Computed values

| Crystal | Space group | System | Theory | Result |
|---|---|---|---|---|
| cobalt nickel bromide (CoNiBr$_4$) | P2/m, #10 | - | rev-vdW-DF2 | maximum site-projected spin moment 2.376 μ_B |
| silver lead oxide (Ag$_5$Pb$_2$O$_6$) | P$\bar{3}$1m, #162 | Sb at the Pb position, 1 in 4 | r²SCAN | lattice constant a 6.035 Å; c-axis lattice parameter 6.282 Å; average of the 6 shortest interatomic distances from the doping site 2.008 Å; atomic volume change ΔΩ/Ω$_0$ -0.293 % |